DFT results

[HSE06] zinc-blende InP (F-43m), K on In's site, charge -2, K relaxed off the site: on-site force constant of K along the softest direction = 3.0 eV/Å², on-site force constant of K along the intermediate principal axis = 3.0 eV/Å², on-site IFC of K (stiffest axis) = 5.9 eV/Å²